LaF3 surface with (0001) orientation, reaction La* + 3 F* + 3 Ga(NMe2)3(g) → La vacancy + La(NMe2)3(g) + 3 GaF(NMe2)2(g) at a top La atom (originally bonded to 9 F), 1.33 nm² cell
functional: ωB97M-V//r2SCAN+rVV10
remark: r2SCAN+rVV10 missed its lab check on which materials etch
ΔE_overall per atom removed: 9.05 eV